Calculated properties

amorphous SiO2 with 4.1 Si-CH3 per nm², surface Si atom (bonded to 2 O and C, and to O of the adsorbate; 1.5 Å below the adsorbate-free surface's top heavy atom) beside adsorbed atomic O, coverage 0.69 per nm²; r2SCAN on r2SCAN+rVV10 geometries (remark: one small patch, and a learned potential made the glass; at best metastable, as a reacted form is lower; a bond of the surface opens); Bader effective charge of silicon in the ground state 3.10 e; Bader charge of Si with the core hole (hole charge included) 2.96 e
H/Si(100)-(2×1) (1 ML, one H per dimer atom), surface Si atom (bonded to H and Si, and to 2 F of the adsorbate; 0.8 Å above the adsorbate-free surface's top heavy atom) beside reacted ClF3 (split into Cl (on Si) and 3 × F (on Si)), coverage 0.85 per nm²; r2SCAN on r2SCAN+rVV10 geometries (remark: other products may be lower); Bader effective charge of silicon in the ground state 2.17 e; Bader charge of Si with the core hole (hole charge included) 1.74 e